Simulation summary

When the (110) surface of MnCoGa [I4mm] (10.4 Å film) is calculated with DFT-PBEsol, the average nearest-neighbor distance is 2.414 Å, the slab thickness d between the centres of the outermost atoms is 8.870 Å and the minimum nearest-neighbour distance is 2.317 Å.
When a (0 1 0)-oriented Sn2Pd2La surface [C2/m] (10.2 Å film) is calculated with DFT-r2SCAN, the average nearest-neighbor distance is 2.762 Å, the slab thickness d between the centres of the outermost atoms is 9.433 Å and the minimum nearest-neighbour distance is 2.599 Å.
We ran DFT-r2SCAN on a (1 0 0)-oriented Ni5Nb3Sb5 surface [C2] (9.2 Å film) and found that its average nearest-neighbor distance is 2.453 Å, its slab thickness d between the centres of the outermost atoms is 8.316 Å and its minimum nearest-neighbour distance is 2.410 Å.
We ran DFT-r2SCAN on a (0 1 0)-oriented GaAuCa2 surface [Amm2] (6.1 Å film) and found that its average nearest-neighbor distance is 2.844 Å, its slab thickness d between the centres of the outermost atoms is 4.172 Å and its minimum nearest-neighbour distance is 2.584 Å.
When the (100) surface of Sr2Cu2ZnO2S2 [I4/mmm] (6.0 Å film) is calculated with DFT-HSE06, the average nearest-neighbor distance is 2.245 Å, the slab thickness d between the centres of the outermost atoms is 4.320 Å and the minimum nearest-neighbour distance is 2.002 Å.
We ran DFT-r2SCAN on a (1 1 0)-oriented Al2NiPtCo2 surface [P4mm] (3.9 Å film) and found that its average nearest-neighbor distance is 2.448 Å, its slab thickness d between the centres of the outermost atoms is 2.409 Å and its minimum nearest-neighbour distance is 2.357 Å.
When the (10-10) surface of Mn2Ge [P-62m] (11.1 Å film) is calculated with DFT-PBEsol, the average nearest-neighbor distance is 2.419 Å, the slab thickness d between the centres of the outermost atoms is 9.327 Å and the minimum nearest-neighbour distance is 2.352 Å.
We ran DFT-r2SCAN on a (0 0 1)-oriented Ti3Ge surface [Cmcm] (9.1 Å film) and found that its average nearest-neighbor distance is 2.713 Å, its slab thickness d between the centres of the outermost atoms is 7.076 Å and its minimum nearest-neighbour distance is 2.705 Å.
We ran DFT-HSE06 on a (0 0 1)-oriented o-FeLuO3 surface (10.1 Å film) and found that its average nearest-neighbor distance is 2.001 Å, its slab thickness d between the centres of the outermost atoms is 9.551 Å and its minimum nearest-neighbour distance is 1.871 Å.
We ran DFT-PBEsol on a (1 0 0)-oriented ThCr2Si2-type Fe2NpGe2 surface (4.0 Å film) (remark: doubtful) and found that its average nearest-neighbor distance is 2.154 Å, its slab thickness d between the centres of the outermost atoms is 3.237 Å and its minimum nearest-neighbour distance is 2.035 Å.
We ran DFT-r2SCAN on a (1 1 0)-oriented Mo3TaTi2 surface [P4mm] (4.4 Å film) and found that its average nearest-neighbor distance is 2.530 Å, its slab thickness d between the centres of the outermost atoms is 2.166 Å and its minimum nearest-neighbour distance is 2.449 Å.
When the (100) surface of CuHfP2 [P4/nmm] (10.6 Å film) is calculated with DFT-r2SCAN, the average nearest-neighbor distance is 2.445 Å, the slab thickness d between the centres of the outermost atoms is 9.158 Å and the minimum nearest-neighbour distance is 2.310 Å.
We ran DFT-PBEsol on the (10-10) surface of UIrSn [P-62m] (12.6 Å film) and found that its average nearest-neighbor distance is 2.750 Å, its slab thickness d between the centres of the outermost atoms is 10.95 Å and its minimum nearest-neighbour distance is 2.672 Å.
When the (100) surface of MgZn2Se2Te [Imm2] (4.1 Å film) is calculated with DFT-HSE06, the average nearest-neighbor distance is 2.444 Å, the slab thickness d between the centres of the outermost atoms is 2.852 Å and the minimum nearest-neighbour distance is 2.381 Å.
We ran DFT-r2SCAN on a (0 1 0)-oriented AlNbHf2 surface [Cmcm] (4.9 Å film) and found that its average nearest-neighbor distance is 2.782 Å, its slab thickness d between the centres of the outermost atoms is 3.168 Å and its minimum nearest-neighbour distance is 2.751 Å.
We ran DFT-r2SCAN on the (110) surface of Zr3PtN [Cmcm] (12.8 Å film) and found that its average nearest-neighbor distance is 2.327 Å, its slab thickness d between the centres of the outermost atoms is 11.75 Å and its minimum nearest-neighbour distance is 2.070 Å.
When the (10-10) surface of SrNiSi2 [R-3m] (6.7 Å film) is calculated with DFT-r2SCAN, the average nearest-neighbor distance is 2.486 Å, the slab thickness d between the centres of the outermost atoms is 5.443 Å and the minimum nearest-neighbour distance is 2.178 Å.
We ran DFT-r2SCAN on a (0 0 1)-oriented Cu2Ti3O surface [P4132] (10.0 Å film) and found that its average nearest-neighbor distance is 2.152 Å, its slab thickness d between the centres of the outermost atoms is 9.104 Å and its minimum nearest-neighbour distance is 1.895 Å.
We ran DFT-r2SCAN on the (100) surface of LaNi9In2 [P4/mbm] (8.2 Å film) and found that its average nearest-neighbor distance is 2.465 Å, its slab thickness d between the centres of the outermost atoms is 6.705 Å and its minimum nearest-neighbour distance is 2.335 Å.
When a (1 0 0)-oriented CdBeSe2 surface [Pna21] (13.5 Å film) is calculated with DFT-HSE06, the average nearest-neighbor distance is 2.301 Å, the slab thickness d between the centres of the outermost atoms is 11.89 Å and the minimum nearest-neighbour distance is 2.102 Å.
We ran DFT-HSE06 on a (11-20)-oriented InMnCsCl6 surface [P312] (9.8 Å film) and found that its average nearest-neighbor distance is 2.551 Å, its slab thickness d between the centres of the outermost atoms is 9.883 Å and its minimum nearest-neighbour distance is 2.300 Å.
We ran DFT-r2SCAN on a (10-10)-oriented Au2Nb surface [P6/mmm] (16.0 Å film) and found that its average nearest-neighbor distance is 2.714 Å, its slab thickness d between the centres of the outermost atoms is 14.88 Å and its minimum nearest-neighbour distance is 2.685 Å.
When a (1 1 0)-oriented ordered TaW0.5Mo0.5 surface [P4mm] (9.0 Å film) is calculated with DFT-r2SCAN, the average nearest-neighbor distance is 2.697 Å, the slab thickness d between the centres of the outermost atoms is 6.783 Å and the minimum nearest-neighbour distance is 2.639 Å.
We ran DFT-HSE06 on a (1 1 0)-oriented BNbO4 surface [F-43m] (13.4 Å film) and found that its average nearest-neighbor distance is 1.514 Å, its slab thickness d between the centres of the outermost atoms is 11.04 Å and its minimum nearest-neighbour distance is 1.336 Å.
When the (100) surface of LaRhNiP2 [P4/nmm] (8.1 Å film) is calculated with DFT-r2SCAN, the average nearest-neighbor distance is 2.392 Å, the slab thickness d between the centres of the outermost atoms is 6.681 Å and the minimum nearest-neighbour distance is 2.166 Å.
When a (1 0 0)-oriented GaRh2V surface [I4/mmm] (7.8 Å film) is calculated with DFT-r2SCAN, the average nearest-neighbor distance is 2.550 Å, the slab thickness d between the centres of the outermost atoms is 6.335 Å and the minimum nearest-neighbour distance is 2.471 Å.
We ran DFT-r2SCAN on a (1 1 0)-oriented AgBaAsTe3 surface [P21/m] (11.6 Å film) and found that its average nearest-neighbor distance is 2.825 Å, its slab thickness d between the centres of the outermost atoms is 11.14 Å and its minimum nearest-neighbour distance is 2.592 Å.
We ran DFT-PBEsol on the (0001) surface of MnPt3Sb8 [R-3] (7.4 Å film) (remark: not the ground state) and found that its average nearest-neighbor distance is 2.628 Å, its slab thickness d between the centres of the outermost atoms is 5.885 Å and its minimum nearest-neighbour distance is 2.581 Å.
We ran DFT-r2SCAN on a (11-20)-oriented AlB2-type Zn2Sc surface (4.3 Å film) and found that its average nearest-neighbor distance is 2.656 Å, its slab thickness d between the centres of the outermost atoms is 2.351 Å and its minimum nearest-neighbour distance is 2.575 Å.
When a (1 1 0)-oriented Au4VHf surface [P4/mmm] (9.8 Å film) is calculated with DFT-PBEsol, the average nearest-neighbor distance is 2.763 Å, the slab thickness d between the centres of the outermost atoms is 7.478 Å and the minimum nearest-neighbour distance is 2.677 Å.
When a (0001) film of Mg3YSc3 (about 13 Å thick (on the ordered crystal's own axes), with Zn for the outermost Mg) is calculated with DFT-PBEsol, the average nearest-neighbor distance is 2.869 Å, the separation of the outermost nuclei along the surface normal is 10.77 Å and the substituent–host nearest-neighbor distance in the film is 2.701 Å.
When a (11-20)-oriented SnCdAsSb surface [R3m] (8.9 Å film) is calculated with DFT-r2SCAN, the average nearest-neighbor distance is 2.637 Å, the slab thickness d between the centres of the outermost atoms is 7.407 Å and the minimum nearest-neighbour distance is 2.509 Å.